First-principles data

According to DFT (r2SCAN), Y2Rh5ZnGe2 (P4/mbm, no. 127) has a reflectance at 450 nm of 43 %, a reflectance at 550 nm of 56 %, a reflectance at 633 nm of 60 % and a reflectance at 650 nm of 59 %.

According to r²SCAN+rVV10, AgPd2AuF8 (P-1, no. 2) has a mean Bader charge on silver atoms of 1.18 e, a mean Bader charge on palladium atoms of 1.26 e, a mean Bader charge on gold atoms of 1.23 e and a mean Bader charge on fluorine atoms of -0.62 e.

At the r²SCAN+rVV10 shifted to the HSE06 gap level, NaCuThTe3 (Cmcm, no. 63) shows a refractive index for 589 nm light polarised parallel to the a-axis of 3.45, a refractive index at 589 nm for light polarized along b of 3.34 and a refractive index for 589 nm light polarised parallel to the c-axis of 3.52.

At the DFT (r2SCAN) level, ZrRhIrGa (I-4m2, no. 119) shows an average interband contribution to Im(ε) in the 800–2500 nm range of 11.

According to DFT (r2SCAN), AuZn8Ga2 (C2/m, no. 12) has a first-neighbor distance r(Zn–Zn) of 2.47 angstrom, a minimum gold–zinc bond distance d_min of 2.58 angstrom and a minimum zinc–gallium bond distance d_min of 2.60 angstrom.

According to DFT (r2SCAN), V2RhPtH (P4/mmm) has a minimum rhodium–hydrogen bond distance d_min of 1.91 angstrom, a minimum vanadium–hydrogen bond distance d_min of 1.93 angstrom and a minimum vanadium–platinum bond distance d_min of 2.72 angstrom.

According to DFT (r2SCAN), Tl2CuInF6 (Fm-3m, no. 225) has a formation energy from the elements of -2.13 eV per atom.

According to r²SCAN+U, K3V2MoO8 (P-3m1, no. 164) has a Mo NQCC (absolute value) of 0.679 MHz and a highest nuclear quadrupole resonance frequency of molybdenum of 0.200 MHz.